DFT results

According to r2SCAN+D4, PtBiI in P3m1 has a net magnetic moment of 0.00 μB/atom.